DFT results

| Compound | Case | Theory | Remark | Result |
|---|---|---|---|---|
| (110) surface of tungsten carrying 0.9 Cl per nm² on the terrace | etch step *WCl4 + *Cl → WCl5(g) (the W is an adatom, and takes Cl from the terrace), 1.13 nm² surface cell | r2SCAN+rVV10 | not checked against measurements; its electronic state is in doubt | ΔE_reaction (product adsorbed, most stable form found) 0.88 eV |
| reaction RhCp(CO)2* → Rh(cyclo[CCHCHCHCH])(CO)2* + H* on Si-terminated MnP-type RhSi(011) (axes b < a < c) | - | optB88-vdW//rev-vdW-DF2 | this method puts whole depositions too far uphill | ΔEr (each adsorbed species calculated separately) -0.31 eV |